Calculated properties

[DFT-r2SCAN] tetragonal Ti4GaGe7 [I-4m2, #119]: volume-normalised absorption cross-section of a small spherical particle in water over 400–700 nm = 9.0 μm²/μm³, volume-normalised absorption cross-section of a small spherical particle in water over 700–1350 nm = 3.4 μm²/μm³
[r²SCAN+rVV10] trigonal Pd2PtBi6 [P-31m, #162]: volume-normalised absorption cross-section of a small spherical particle in water over 400–700 nm = 13 μm²/μm³, volume-normalised absorption cross-section of a small spherical particle in water over 700–1350 nm = 3.1 μm²/μm³
[DFT-r2SCAN] tetragonal La2Rh5Zn2Bi [P4/mbm, #127]: volume-normalised absorption cross-section of a small spherical particle in water over 400–700 nm = 13 μm²/μm³, volume-normalised absorption cross-section of a small spherical particle in water over 700–1350 nm = 5.5 μm²/μm³
[DFT-r2SCAN] monoclinic La3ZnSn [C2/m, #12]: volume-normalised absorption cross-section of a small spherical particle in water over 400–700 nm = 18 μm²/μm³, volume-normalised absorption cross-section of a small spherical particle in water over 700–1350 nm = 4.7 μm²/μm³
[DFT-r2SCAN] trigonal Hf2Pd3CuAl2 [P3m1, #156]: volume-normalised absorption cross-section of a small spherical particle in water over 400–700 nm = 12 μm²/μm³, volume-normalised absorption cross-section of a small spherical particle in water over 700–1350 nm = 8.9 μm²/μm³
[DFT-r2SCAN] CaPtP2 [P2/m]: volume-normalised absorption cross-section of a small spherical particle in water over 400–700 nm = 11 μm²/μm³, volume-normalised absorption cross-section of a small spherical particle in water over 700–1350 nm = 2.5 μm²/μm³
[DFT-r2SCAN] tetragonal Ca2Au4Ga3Sb [P-4m2, #115]: volume-normalised absorption cross-section of a small spherical particle in water over 400–700 nm = 22 μm²/μm³, volume-normalised absorption cross-section of a small spherical particle in water over 700–1350 nm = 4.7 μm²/μm³
[DFT-r2SCAN] HfFe3Ge2 [P63/mmc]: volume-normalised absorption cross-section of a small spherical particle in water over 400–700 nm = 17 μm²/μm³, volume-normalised absorption cross-section of a small spherical particle in water over 700–1350 nm = 5.0 μm²/μm³
[DFT-r2SCAN] orthorhombic Hf3Ag2In3 [Immm, #71]: volume-normalised absorption cross-section of a small spherical particle in water over 400–700 nm = 13 μm²/μm³, volume-normalised absorption cross-section of a small spherical particle in water over 700–1350 nm = 4.8 μm²/μm³
[DFT-r2SCAN] tetragonal MgPd2Sn [P4/mmm, #123]: volume-normalised absorption cross-section of a small spherical particle in water over 400–700 nm = 30 μm²/μm³, volume-normalised absorption cross-section of a small spherical particle in water over 700–1350 nm = 4.0 μm²/μm³
[DFT-r2SCAN] orthorhombic ordered ScMg0.5Zn2.5 [Amm2, #38]: volume-normalised absorption cross-section of a small spherical particle in water over 400–700 nm = 19 μm²/μm³, volume-normalised absorption cross-section of a small spherical particle in water over 700–1350 nm = 5.2 μm²/μm³
[DFT-r2SCAN] orthorhombic Ca4Pt3Cu [Pmm2, #25]: volume-normalised absorption cross-section of a small spherical particle in water over 400–700 nm = 18 μm²/μm³, volume-normalised absorption cross-section of a small spherical particle in water over 700–1350 nm = 6.2 μm²/μm³
[DFT-r2SCAN] tetragonal La2YAu2 [P4/mbm, #127]: volume-normalised absorption cross-section of a small spherical particle in water over 400–700 nm = 34 μm²/μm³, volume-normalised absorption cross-section of a small spherical particle in water over 700–1350 nm = 4.5 μm²/μm³
[DFT-r2SCAN] monoclinic La8IrZn2 [C2/m, #12]: volume-normalised absorption cross-section of a small spherical particle in water over 400–700 nm = 17 μm²/μm³, volume-normalised absorption cross-section of a small spherical particle in water over 700–1350 nm = 3.7 μm²/μm³
[DFT-r2SCAN] hexagonal NiGe [P6/mmm, #191]: volume-normalised absorption cross-section of a small spherical particle in water over 400–700 nm = 22 μm²/μm³, volume-normalised absorption cross-section of a small spherical particle in water over 700–1350 nm = 4.6 μm²/μm³
[DFT-r2SCAN] monoclinic Zr2PtCu [P21/m, #11]: volume-normalised absorption cross-section of a small spherical particle in water over 400–700 nm = 17 μm²/μm³, volume-normalised absorption cross-section of a small spherical particle in water over 700–1350 nm = 4.7 μm²/μm³